Computed values

Crystal & System & Method & Remark & Cu 2p3/2 core-level binding energy relative to E$_F$ (calibrated against one experimental peak) [eV] & Cu 2p3/2 chemical shift referenced to the substrate's own Cu 2p3/2 line [eV] \\
\hline
bare Cu(111) & surface Cu atom (bonded to H and 9 Cu, and to B of the adsorbate; 0.1 Å above the adsorbate-free surface's top heavy atom) beside the adsorbed product of the step BH3 → BH2* + H*, coverage 1.14 per nm² & RPBE ΔSCF on r2SCAN+rVV10 geometries & its lab check passed, but had no case like this; the product may have lower forms & 933.02 & 0.21 \\